Calculated properties

Task: estimate the PBEsol on r²SCAN geometries result for a primary B recoil in BN (#216) (primary knock-on atom with 4 bonds to N, initial kinetic energy 51.4 eV, directed along [1 1 0.17], 28° from head-on with a bonded neighbor, aimed 0.3 Å wide of the B atom 2.5 Å ahead, one 184-atom simulation at 0 K) (remark: not checked against measurements).
Answer: trajectory's peak potential energy above that of the defect-free crystal 39.40 eV

Task: estimate the HSE06 on r²SCAN geometries result for a primary Si recoil in SiO₂ (low-quartz structure, supercell of 180 atoms at 0 K, struck atom bound to 4 O and launched with 35.7 eV along [-0.06 -0.94 1 0.29], 48° from the vector to a bonded atom, O at forward distance 1.1 Å and lateral offset 1.2 Å, one simulation) (remark: not checked against measurements).
Answer: trajectory's peak potential energy above that of the defect-free crystal 30.81 eV

Task: estimate the PBEsol on r²SCAN geometries result for a recoiling O atom in HfO2 (monoclinic baddeleyite structure, axes a < b < c, β = 99°, bonded to 3 Hf, 192-atom cell at 0 K, kicked along [-0.48 0.21 1], 46° from pointing at a bonded neighbour, on a line that passes 1.1 Å from the O atom 2.5 Å ahead, one trajectory after a recoil of 88.7 eV) (remark: not checked against measurements; the pseudopotentials are a few % off in the closest collision).
Answer: trajectory's peak potential energy above that of the defect-free crystal 60.48 eV

Task: estimate the r²SCAN molecular dynamics result for a primary Ga recoil in GaN (#186) (wurtzite, PKA bonded to 4 N, 192-atom supercell at 0 K, recoil along [-0.52 1 -0.48 0.13], 41° from the nearest bond direction, impact parameter 0.5 Å to the Ga atom 3.2 Å ahead, single trajectory at 46.9 eV recoil energy).
Answer: potential energy increase ΔU with respect to the ideal lattice after 59.12 fs 31.31 eV, potential energy increase ΔU with respect to the ideal lattice after 87.86 fs 33.71 eV, potential energy increase ΔU with respect to the ideal lattice after 128.75 fs 36.38 eV, potential energy increase ΔU with respect to the ideal lattice after 194.39 fs 30.59 eV, potential energy increase ΔU with respect to the ideal lattice after 291.94 fs 29.30 eV and potential energy increase ΔU with respect to the ideal lattice after 434.96 fs 26.23 eV

Task: estimate the r²SCAN molecular dynamics result for a primary F recoil in AlF₃ (α-AlF₃ structure, struck atom bonded to 2 Al, 176-atom cell, T = 0 K, recoil about 3° off [112̄0] and 39° off the nearest bond vector, passing 0.2 Å from the F atom 4.8 Å ahead, one 22.6 eV recoil run).
Answer: potential energy increase ΔU with respect to the ideal lattice after 2.97 fs 1.82 eV, potential energy increase ΔU with respect to the ideal lattice after 4.46 fs 4.28 eV, potential energy increase ΔU with respect to the ideal lattice after 6 fs 6.83 eV, potential energy increase ΔU with respect to the ideal lattice after 9.4 fs 8.81 eV, potential energy increase ΔU with respect to the ideal lattice after 13.51 fs 8.83 eV and potential energy increase ΔU with respect to the ideal lattice after 19.87 fs 9.45 eV

Task: estimate the r²SCAN molecular dynamics result for a recoiling Ga atom in InGaAs2 (CuAu-ordered zinc blende structure, bonded to 4 As, 144-atom cell at 0 K, kicked along [-0.41 -1 -0.02], 41° from pointing at a bonded neighbour, on a line that passes 1.3 Å from the As atom 4.7 Å ahead, one trajectory after a recoil of 24.8 eV).
Answer: potential energy increase ΔU with respect to the ideal lattice after 5.39 fs 0.85 eV, potential energy increase ΔU with respect to the ideal lattice after 8.17 fs 1.91 eV, potential energy increase ΔU with respect to the ideal lattice after 12.49 fs 3.99 eV, potential energy increase ΔU with respect to the ideal lattice after 17.05 fs 5.29 eV, potential energy increase ΔU with respect to the ideal lattice after 26.63 fs 4.46 eV and potential energy increase ΔU with respect to the ideal lattice after 38.17 fs 6.95 eV

Q: What does r²SCAN molecular dynamics give for a recoiling Ga atom in GaSb (F-43m) (bonded to 4 Sb, 144-atom cell at 0 K, kicked along [-1 -0.72 0.65], 11° from pointing at a bonded neighbour, on a line that passes 0.5 Å from the Sb atom 2.6 Å ahead, one trajectory after a recoil of 15.7 eV) (remark: the pseudopotentials are a few % off in the closest collision)?
A: The potential energy increase ΔU with respect to the ideal lattice after 57.52 fs is 5.70 eV, the potential energy increase ΔU with respect to the ideal lattice after 88.48 fs is 7.60 eV, the potential energy increase ΔU with respect to the ideal lattice after 134.47 fs is 10.58 eV, the potential energy increase ΔU with respect to the ideal lattice after 194.47 fs is 12.14 eV, the potential energy increase ΔU with respect to the ideal lattice after 292.17 fs is 11.84 eV and the potential energy increase ΔU with respect to the ideal lattice after 435.47 fs is 9.29 eV.